DFT results

Formula & System & Method & Remark & Result \\
\hline
fcc Cu [110]-tilt asymmetric GB (-1 1 11)/(-7 7 5) (55.9°) & - & LAK + Landauer transport & the same calculation in r2SCAN missed its lab check; a lower structure may exist; a form of nearly equal energy has another resistance; may not be converged & resistance-area product 0.138 fΩ m²; average electron reflection coefficient 13.4 %; areal Landauer conductance 0.9660 ×10¹⁵ S/m² \\
O at 3.2 atoms per nm² sandwiched by Os2Al3-type Ru2Al3(110) on either side & written bottom/top, parallel close-packed rows & LAK + Landauer transport & the same calculation in r2SCAN missed its lab check on sharp joins of pure metals; an idealized interface & resistance-area product 1.13 fΩ m²; average electron reflection coefficient 36.5 %; areal Landauer conductance 0.3226 ×10¹⁵ S/m² \\
the asymmetric 48.2° grain boundary (5 -7 1)/(-1 -1 1) (Σ15) in L12 Al3Li & - & r2SCAN + Landauer transport & this method missed its lab check on pure metals' clean boundaries; a form of nearly equal energy has another resistance & resistance-area product 0.726 fΩ m²; 1 − T̄ for electrons incident from the (5 -7 1) grain (T̄ = mean transmission probability) 41.0 %; 1 − T̄ for electrons incident from the (-1 -1 1) grain (T̄ = mean transmission probability) 38.9 %; areal Landauer conductance 0.5499 ×10¹⁵ S/m² \\
Σ7 (321)[-111] symmetric tilt grain boundary in fcc Ir & - & r2SCAN + Landauer transport & this method missed its lab check & resistance-area product 0.757 fΩ m²; average electron reflection coefficient 60.2 %; areal Landauer conductance 0.7963 ×10¹⁵ S/m² \\
Σ25 (710)[001] symmetric tilt grain boundary in bcc Mo & - & LAK + Landauer transport & the same calculation in r2SCAN missed its lab check & resistance-area product 0.487 fΩ m²; average electron reflection coefficient 36.7 %; areal Landauer conductance 0.7544 ×10¹⁵ S/m² \\
Σ13 (510)[001] symmetric tilt grain boundary in rock-salt TiN & - & r2SCAN + Landauer transport & this method missed its lab check on pure metals' clean boundaries; may not be converged & resistance-area product 2.01 fΩ m²; average electron reflection coefficient 69.9 %; areal Landauer conductance 0.3472 ×10¹⁵ S/m² \\
W-terminated WC-type WC(0001) / bcc W(110) junction & bottom-to-top order, commensurate at 14:15 surface unit cells, ≤1.4% strain, close-packed directions aligned & PBEsol with spin–orbit coupling + Landauer transport & the same calculation in r2SCAN missed its lab check on sharp joins of pure metals; an idealized interface & resistance-area product 6.03 fΩ m²; mode-averaged reflection probability of electrons injected from the bottom WC electrode 48.3 %; electron reflection coefficient R (mean), top W side incidence 85.3 %; areal Landauer conductance 0.1107 ×10¹⁵ S/m² \\
Σ7 (321)[-111] symmetric tilt grain boundary in bcc V & - & LAK + Landauer transport & the same calculation in r2SCAN missed its lab check & resistance-area product 0.644 fΩ m²; average electron reflection coefficient 56.7 %; areal Landauer conductance 0.8815 ×10¹⁵ S/m² \\
twin boundary on the (312) plane of MnP-type NiSi & - & LAK + Landauer transport & the same calculation in r2SCAN missed its lab check on pure metals' clean boundaries; a lower structure may exist & resistance-area product 2.49 fΩ m²; average electron reflection coefficient 61.0 %; areal Landauer conductance 0.2447 ×10¹⁵ S/m² \\
the Σ9 (110) twist grain boundary in bcc W & - & r2SCAN + Landauer transport & this method missed its lab check & resistance-area product 1.92 fΩ m²; average electron reflection coefficient 60.6 %; areal Landauer conductance 0.3163 ×10¹⁵ S/m² \\
Σ3 (112)[1-10] symmetric tilt grain boundary in fcc Au & - & PBEsol + Landauer transport & the same calculation in r2SCAN missed its lab check & resistance-area product 0.205 fΩ m²; average electron reflection coefficient 15.0 %; areal Landauer conductance 0.7347 ×10¹⁵ S/m² \\
body-centred cubic W(110) / melt-quenched Ti3SiN4 / body-centred cubic W(110) structure with a Ti3SiN4 thickness near 10 Å & mean value from 3 small supercells, layers from the bottom up, close-packed rows in parallel & r2SCAN + Landauer transport & this method missed its lab check on sharp joins of pure metals; a learned potential made the glass & resistance-area product 7.10 fΩ m² \\
asymmetric 61.9° grain boundary (1 -5 5)/(-7 -1 1) (Σ17) in fcc Rh & - & PBEsol + Landauer transport & the same calculation in r2SCAN missed its lab check & resistance-area product 0.345 fΩ m²; 1 − T̄ for electrons incident from the (1 -5 5) grain (T̄ = mean transmission probability) 43.7 %; 1 − T̄ for electrons incident from the (-7 -1 1) grain (T̄ = mean transmission probability) 45.2 %; areal Landauer conductance 1.288 ×10¹⁵ S/m² \\
the D022 Al3Nb(112) / 4 atomic planes of hcp Ru(0001) / D022 Al3Nb(112) junction & listed from the bottom up, matched at 3:13:3 surface cells, strained by up to 2.7%, each crystal's close-packed rows turned from the last one's by 19° then 19°, the two leads aligned & LAK + Landauer transport & the same calculation in r2SCAN missed its lab check on sharp joins of pure metals; an idealized interface; sensitive to the cell, as the crystal has few channels & resistance-area product 11.5 fΩ m²; average electron reflection coefficient 51.4 %; areal Landauer conductance 0.04485 ×10¹⁵ S/m² \\
a fault with a vector of about [0 -0.15 0.33], which began as the W-rich antiphase boundary on (0 0 1) with displacement vector 1/3[0 0 1] in C11b WSi2 & - & PBEsol with spin–orbit coupling + Landauer transport & the same calculation in r2SCAN missed its lab check on pure metals' clean boundaries; it slid to another displacement vector as it relaxed; sensitive to the cell, as the crystal has few channels & resistance-area product 8.30 fΩ m²; average electron reflection coefficient 55.0 %; areal Landauer conductance 0.06623 ×10¹⁵ S/m² \\
Ru substituting for Al at the asymmetric 35.4° grain boundary (1 -4 1)/(-11 -4 5) (Σ27) in CsCl-type RuAl & lowest arrangement found, 3.53 antisite atoms per nm² & PBEsol + Landauer transport & the same calculation in r2SCAN missed its lab check on pure metals' clean boundaries; without spin, though a magnetic state lies lower & resistance-area product 1.67 fΩ m²; 1 − T̄ for electrons incident from the (1 -4 1) grain (T̄ = mean transmission probability) 68.7 %; 1 − T̄ for electrons incident from the (-11 -4 5) grain (T̄ = mean transmission probability) 69.6 %; areal Landauer conductance 0.4131 ×10¹⁵ S/m² \\
asymmetric 50.1° grain boundary (2 -3 0)/(-2 8 -7) (Σ39) in fluorite CoSi2 & - & LAK + Landauer transport & the same calculation in r2SCAN missed its lab check on pure metals' clean boundaries; a lower structure may exist & resistance-area product 2.14 fΩ m²; 1 − T̄ for electrons incident from the (2 -3 0) grain (T̄ = mean transmission probability) 63.1 %; 1 − T̄ for electrons incident from the (-2 8 -7) grain (T̄ = mean transmission probability) 63.2 %; areal Landauer conductance 0.2946 ×10¹⁵ S/m² \\
Al substituting for Cu at the asymmetric 37° grain boundary (-4 -3 5)/(-1 0 1) in θ-CuAl2 & lowest-energy configuration found, 1.73 antisites/nm² & PBEsol + Landauer transport & the same calculation in r2SCAN missed its lab check on pure metals' clean boundaries & resistance-area product 0.550 fΩ m²; average electron reflection coefficient 35.7 %; areal Landauer conductance 0.6495 ×10¹⁵ S/m² \\
Σ25 (430)[001] symmetric tilt grain boundary in fcc Al & - & PBEsol + Landauer transport & the same calculation in r2SCAN missed its lab check & resistance-area product 0.292 fΩ m²; average electron reflection coefficient 29.9 %; areal Landauer conductance 1.025 ×10¹⁵ S/m² \\
Σ5 (210) twin boundary in B20 CoSi & - & LDA + Landauer transport & the same calculation in r2SCAN missed its lab check on pure metals' clean boundaries; sensitive to the cell, as the crystal has few channels; its magnetic state is unsure & resistance-area product 31.0 fΩ m²; average electron reflection coefficient 70.9 %; areal Landauer conductance 0.02286 ×10¹⁵ S/m² \\
interface of fcc Cu(111) with overlying CrB-type HfAl(001) & listed bottom to top, common cell with 19:6 surface unit cells, peak strain 1.7%, successive crystals' close-packed directions rotated 10° & PBEsol + Landauer transport & the same calculation in r2SCAN missed its lab check on sharp joins of pure metals; an idealized interface & resistance-area product 2.30 fΩ m²; mean electron reflection probability for incidence from the lower Cu 77.1 %; average reflection probability of electrons arriving from the overlying HfAl 40.1 %; areal Landauer conductance 0.2548 ×10¹⁵ S/m² \\
aluminum on the rhodium sublattice at the asymmetric Σ75 boundary between (3 -4 0) and (2 -11 10) grains of CsCl-type RhAl misoriented by 52.2° & lowest-energy configuration found, 1.5 antisites/nm² & r2SCAN + Landauer transport & this method missed its lab check on pure metals' clean boundaries; a lower structure may exist; may not be converged & resistance-area product 4.12 fΩ m²; 1 − T̄ for electrons incident from the (3 -4 0) grain (T̄ = mean transmission probability) 63.3 %; 1 − T̄ for electrons incident from the (2 -11 10) grain (T̄ = mean transmission probability) 63.2 %; areal Landauer conductance 0.1537 ×10¹⁵ S/m² \\
body-centred cubic W(110) / melt-quenched Ta2N / body-centred cubic W(110) structure with a Ta2N thickness near 10 Å & lowest total energy among 3 small samples, stack order bottom → top, close-packed rows aligned parallel & r2SCAN + Landauer transport & this method missed its lab check on sharp joins of pure metals; a learned potential made the glass; the film is partly ordered & resistance-area product 3.98 fΩ m²; average electron reflection coefficient 76.1 %; areal Landauer conductance 0.1913 ×10¹⁵ S/m² \\
hcp Ru(0001) / 1 atomic plane of hcp Ti(0001) / hcp Ru(0001) junction & films in order from the bottom, supercell of 16/13/16 surface cells, strained ≤ 1.5% to match, close-packed rows of each film at 14° then 14° to those of the film below & r2SCAN + Landauer transport & this method missed its lab check on sharp joins of pure metals; an idealized interface & resistance-area product 0.872 fΩ m²; average electron reflection coefficient 59.5 %; areal Landauer conductance 0.6818 ×10¹⁵ S/m² \\
Σ21 (4-21)[11-2] symmetric tilt grain boundary in fluorite NiSi2 & - & PBEsol + Landauer transport & the same calculation in r2SCAN missed its lab check on pure metals' clean boundaries & resistance-area product 2.84 fΩ m²; average electron reflection coefficient 62.3 %; areal Landauer conductance 0.2195 ×10¹⁵ S/m² \\
(1 2 1) antiphase domain boundary with translation vector 1/2[1 -1 1] in NiAl with the CsCl structure & - & LAK + Landauer transport & the same calculation in r2SCAN missed its lab check on pure metals' clean boundaries & resistance-area product 0.203 fΩ m²; average electron reflection coefficient 17.5 %; areal Landauer conductance 0.8611 ×10¹⁵ S/m² \\
hcp Ru(0001) / one sheet of graphene / hcp Ru(0001) junction & bottom first, surface-cell ratio 13:16:13, strained no more than 0.5%, each crystal rotated 14° then 14° from the previous one measured between close-packed rows, zigzag rows of the sheet & LAK + Landauer transport & the same calculation in r2SCAN missed its lab check on sharp joins of pure metals; an idealized interface; a layer is distorted or partly rebuilt & resistance-area product 2.63 fΩ m²; average electron reflection coefficient 81.6 %; areal Landauer conductance 0.3103 ×10¹⁵ S/m² \\
asymmetric 53° grain boundary (12 -10 -2 3)/(-4 -6 10 13) in hcp Ru & - & r2SCAN + Landauer transport & this method missed its lab check & resistance-area product 0.787 fΩ m²; average reflection probability of electrons arriving from the (12 -10 -2 3) grain 51.9 %; average reflection probability of electrons arriving from the (-4 -6 10 13) grain 59.1 %; areal Landauer conductance 0.7053 ×10¹⁵ S/m² \\
fcc Cu(001) / Si-terminated fluorite CoSi2(001) junction & bottom-to-top order, commensurate at 9:4 surface unit cells, ≤0.5% strain, close-packed directions aligned & PBEsol + Landauer transport & the same calculation in r2SCAN missed its lab check on sharp joins of pure metals; an idealized interface; a lower structure may exist & resistance-area product 1.53 fΩ m²; mean electron reflection probability for incidence from the lower Cu 65.8 %; average reflection probability of electrons arriving from the overlying CoSi2 50.7 %; areal Landauer conductance 0.3814 ×10¹⁵ S/m² \\
(111)-oriented Al3Sc–Cl–Al3Sc sandwich with AuCu3-type leads and 8.1 interlayer atoms per nm² & listed from the bottom up, close-packed rows parallel, the two leads twinned & r2SCAN + Landauer transport & this method missed its lab check on sharp joins of pure metals; an idealized interface; a lower structure may exist & resistance-area product 17.8 fΩ m²; average electron reflection coefficient 90.6 %; areal Landauer conductance 0.05088 ×10¹⁵ S/m² \\
Σ59 (7-13)[11-2] symmetric tilt grain boundary in rock-salt TiC & - & PBEsol + Landauer transport & the same calculation in r2SCAN missed its lab check on pure metals' clean boundaries & resistance-area product 21.4 fΩ m²; average electron reflection coefficient 87.2 %; areal Landauer conductance 0.04070 ×10¹⁵ S/m² \\
twin boundary on the (11-22) plane of WC-type TaN & - & r2SCAN + Landauer transport & this method missed its lab check on pure metals' clean boundaries; sensitive to the cell, as the crystal has few channels & resistance-area product 46.0 fΩ m²; average electron reflection coefficient 57.7 %; areal Landauer conductance 0.01256 ×10¹⁵ S/m² \\